Q: What does DFT (PBEsol) give for Y2Co4SiGeAs2 (Amm2)?
A: The energy of mixing from YCo2SiAs and YCo2GeAs in the I4mm structure is 0.338 meV/atom, the Poisson's ratio (Hill average) is 0.277, the longitudinal speed of sound in a polycrystal is 5.679 km/s, the transverse speed of sound in a polycrystal is 3.154 km/s and the elastic Debye temperature is 424.3 K.